{"compound": "La2Ni4GeAs3", "space_group": "P-4m2", "method": "DFT (r2SCAN)", "bulk elastic modulus [GPa]": 124}